Ba12Au6Sn (space group Im-3) | DFT-r2SCAN | states at Fermi level with spin-orbit coupling 0.82 per eV per atom